First-principles data

Q: What does DD-r2SCAN give for a F_O-Al_Y pair in bixbyite yttria (ground-state configuration in each charge state) (remark: not checked against measurements)?
A: The charge-state transition level (+1/0) referenced to the VBM is 5.74 eV, the pressure derivative of the (+1/0) level position above the valence-band maximum is 16 meV/GPa and the d(E_C − E_T)/dp, +1/0 level is 13 meV/GPa.

Q: What does HISS give for As_Al in w-aluminum nitride (M_tot = 0 μ_B at q = 0, M_tot = 1 μ_B at q = -1) (remark: one charge is never the lowest (negative U); this method missed its lab check)?
A: The acceptor ionization energy (0/-1) is 5.19 eV and the charge-state transition level (0/-1) under the CBM is 1.42 eV.